First-principles data

Q: What does PET-OMAD-S (machine-learned potential) give for the Tl₂ZnGeSe₄(100) surface [#121] (7.9 Å thick film)?
A: The surface energy σ is 0.18 J/m^2.